PBE0 predicts that a Zr-on-Hf substitution neighboring an Al-on-Hf substitution in hafnium oxide (Pca2₁) (remark: the host may rearrange around Al_Hf–Zr_Hf(+2)) has a transition level ε(2+/+) measured from the VBM of 0.74 eV.